Calculated properties

| compound | functional | Δμz [D] |
|---|---|---|
| diamond NV⁻ colour centre with silicon in two cap positions | ΔSCF r2SCAN with Berry-phase dipoles | 1.61 |
| singly negative NV centre in zinc-blende SiC subjected to a lattice strain of (+0.3, +0.3, +2) percent | ΔSCF r2SCAN with Berry-phase dipoles | -0.078 |
| OV⁰ defect in cubic SiC at a strain of (+1.5, +1.5, 0)% | r2SCAN | -1.66 |